DFT results

oxygen vacancy near the a-Al$_2$O$_3$/a-InGaZn$_4$O$_7$ interface, 3.8 Å from interface 2 in a-InGaZn$_4$O$_7$, coordinated by 1 Ga, 1 In and 1 Zn / HSE06 (remark: one site in one model; a metastable level; this method missed its lab check; includes rebonding) / E − E$_V$ of amorphous InGaZn$_4$O$_7$ for the vertical +1 → 0 transition: 2.63 eV / E$_{relax}$ after vertical transition (+1 → 0): 1.23 eV / E − E$_V$ of amorphous InGaZn$_4$O$_7$ for the vertical 0 → +1 transition: 0.16 eV / E$_{relax}$ after vertical transition (0 → +1): 1.24 eV / ΔQ (+1/0): 15.1 amu^½ Å
interstitial H atom in the vicinity of the a-HfO$_2$/a-InGaZn$_4$O$_7$ interface, d = 2.7 Å from interface 1 into a-HfO$_2$, bonding: 1 O (q = +1), 1 Ga + 1 Zn (q = -1) / HSE06 (remark: one site in one model; a metastable level; its depth differs with its charge; this method missed its lab check; includes rebonding) / E − E$_V$ of amorphous InGaZn$_4$O$_7$ for the vertical -1 → 0 transition: 0.39 eV / E$_{relax}$ after vertical transition (-1 → 0): 0.87 eV / ΔQ (0/-1): 9.6 amu^½ Å